Calculated properties

r2SCAN with spin–orbit coupling predicts that p-type conduction in Ba₂ScSbO₆ (No. 225) has a thermopower at 900 K for a doping level of 1e+18 cm⁻³ of 844 μV/K, a thermopower at 900 K for a doping level of 1e+19 cm⁻³ of 645 μV/K, a thermopower at 900 K for a doping level of 1e+20 cm⁻³ of 447 μV/K and a thermopower at 900 K for a doping level of 1e+21 cm⁻³ of 249 μV/K.